LaO$_{2}$SbY (space group I4mm, tetragonal); OFR2; electronic density of states near the Fermi level (within about 0.2 eV): 0.160 states/eV per atom
NbTa$_{4}$W$_{11}$ (space group P-4m2, tetragonal), neutral W monovacancy (site 3 of 7), 32-atom host supercell, chemical potentials taken from the elemental phases; r2SCAN+SOC (remark: doubtful: it includes the strain energy of another functional's geometry); E$_{f}$: 5.00 eV
Ni$_{6}$P$_{4}$Sc (space group P-6m2, hexagonal), neutral interstitial C atom, 33-atom supercell; r²SCAN; displacement d$_{max}$ of the most displaced host atom: 0.267 Å
Ca$_{4}$S$_{5}$Sr (space group C2/m, monoclinic), neutral Ca monovacancy (site 2 of 2), 30-atom supercell; r²SCAN (remark: doubtful: the moment doesn't fit the electron count, so bands are partly filled on this k-mesh); net μ$_{spin}$ per cell: 1.667 μB; maximum local spin moment: 0.241 μB
ScTe$_{2}$ (space group Immm, orthorhombic); PET-OMAD-S (machine-learned potential); ΔE$_{f}$: -1.03 eV per atom
AgMgSr$_{2}$ (space group Fm-3m, cubic), La substituting for Sr, 1 in every 16 substituted; HSE06 (remark: doubtful: it includes the strain energy of another functional's geometry); substitutional energy: -0.24 eV
InN$_{6}$Sc$_{2}$Y$_{3}$ (space group P-3m1, trigonal), neutral Y monovacancy (site 1 of 2), 48-atom host supercell, chemical potentials taken from the elemental phases; SevenNet-l3i5+D3(BJ) (machine-learned potential); E$_{f}$: 7.12 eV
Ag$_{2}$As$_{2}$CaLi$_{2}$(10-11) surface (space group R-3m, rhombohedral), thickness t = 11.2 Å; HISS; E$_{vac}$ − E$_{CBM}$: 2.98 eV